First-principles data

We ran r2SCAN+D3(BJ)-ATM on BaBiSbO6 (P312) (on the lattice of BaBiAsO6) and found that its wavenumber of the lowest-lying optical phonon at the Brillouin zone centre (negative if imaginary) is 104.1 1/cm, its relative permittivity εr (electronic contribution, averaged over directions) is 3.553, its directionally averaged long-wavelength refractive index is 1.885 and its Δn (ne − no) is -0.162.